compound & space group & system & method & remark & result \\
\hline
Al9 Ir3 Mo4 Pt3 W5 & P1, #1 & - & r2SCAN+SOC & doubtful: it includes the strain energy of another functional's geometry & enthalpy of mixing ΔH_mix from the P3 end members Mo₃IrPtAl₃ and W₃IrPtAl₃ 0.277 meV per atom \\
C1 Ga1 Mo2 & R3m, #160 & (112̄0) face, 9.0 Å film & r2SCAN+D3(BJ)+SOC & - & electronic DOS in a window of about ±0.2 eV centered on the Fermi energy 0.716 states/eV per atom \\
Au5 Ca1 La4 & - & thin (110)-oriented layer, about 10 Å thick ({110} on the underlying cubic axes), with Sr for the outermost Ca & hybrid DFT (HSE06) & - & work function 2.78 eV \\
Cu1 Sn1 Zr1 & P6₃mc, #186 & - & DFT-PBEsol & without LO-TO splitting & maximum zone-center phonon frequency (no LO-TO splitting) 220 1/cm \\
Zn2Hg2SeTe2S & P1 & - & hybrid DFT (HSE06) & doubtful: it includes the strain energy of another functional's geometry & enthalpy of mixing ΔH_mix from the Cm end members Zn₄SeTe₂S and Hg₄SeTe₂S 4.945 meV per atom \\
Sc6Ag5AuAl6 & P3 & - & DFT-PBEsol & - & E_f -0.48 eV atom⁻¹ \\
1T-PtSe2 & P-3m1 & Mg substituting for Pt, 1 in 9 & DFT (r2SCAN) & - & electronic DOS in a window of about ±0.4 eV centered on the Fermi energy 0.257 states/eV per atom \\
P2 Rh2 S1 Se1 & P2₁, #4 & - & BEEF-vdW & - & median photon energy of the optical transitions 2.945 eV; enthalpy of mixing ΔH_mix from the P213 end members RhPSe and RhPS 14.25 meV per atom \\